{"formula": "a-In–Ga–Zn–O with cation ratio In:Ga:Zn = 1:3:2", "case": "O atom (neighbours Ga at 1.91 Å (which has 5 O), Zn at 1.94 Å (4 O), Zn at 2.07 Å (4 O), Zn at 2.22 Å (4 O); 3.93 Å from the defect) at an O vacancy (charge 0; the missing O was bonded to 3 In and 1 Ga; nearest metals Ga at 1.7 Å, In at 2.2 Å, In at 2.5 Å, In at 2.6 Å and Zn at 3.1 Å)", "xc": "LAK with a full core hole on r2SCAN geometries", "remark": "such values missed their lab check; a learned potential made the glass", "shift of the onset of the O K-edge absorption (relative to the same atom without the defect) [eV]": 0.17, "shift of the centroid of the O K-edge absorption (relative to the same atom without the defect) [eV]": -0.17}